{"compound": "lithium aluminum diselenide", "space_group": "No. 122", "method": "r2SCAN+D3(BJ)-ATM", "frequency of the lowest Γ-point optical mode (negative values denote imaginary frequencies) [cm-1]": 81.23, "one-third of the trace of the high-frequency dielectric tensor": 4.591, "direction-averaged n(0)": 2.143, "double refraction (ne − no)": 0.041}
{"compound": "potassium metagallate", "space_group": "No. 194", "system": "with the lattice vectors of KScO₂", "method": "DFT-LDA", "frequency of the lowest Γ-point optical mode (negative values denote imaginary frequencies) [cm-1]": 57.44, "one-third of the trace of the high-frequency dielectric tensor": 3.933, "direction-averaged n(0)": 1.983, "double refraction (ne − no)": -0.166}
{"compound": "Ca₃As₂P", "space_group": "No. 189", "system": "ε_[0001] = -1.5%, uniaxial", "method": "SevenNet-0 (machine-learned potential)", "frequency of the lowest Γ-point optical mode (negative values denote imaginary frequencies) [cm-1]": 70.19}
{"compound": "elemental gallium", "space_group": "No. 166", "system": "under 2 GPa pressure", "method": "r2SCAN meta-GGA", "frequency of the lowest Γ-point optical mode (negative values denote imaginary frequencies) [cm-1]": 44.47}
{"compound": "ScNi₄Al", "space_group": "No. 65", "method": "DFT (PBEsol)", "frequency of the lowest Γ-point optical mode (negative values denote imaginary frequencies) [cm-1]": 87.86}
{"compound": "hexagonal zinc telluride", "space_group": "No. 186", "system": "+3% (112̄0) biaxial strain", "method": "HSE06 hybrid DFT", "frequency of the lowest Γ-point optical mode (negative values denote imaginary frequencies) [cm-1]": 45.39}
{"compound": "Au₂AgZn", "space_group": "No. 123", "system": "under 6 GPa pressure", "method": "vdW-DF2", "frequency of the lowest Γ-point optical mode (negative values denote imaginary frequencies) [cm-1]": 68.17}
{"compound": "Cd₄BeSeTe₄", "space_group": "No. 119", "method": "PET-OMAD-S (machine-learned potential)", "frequency of the lowest Γ-point optical mode (negative values denote imaginary frequencies) [cm-1]": 28.65}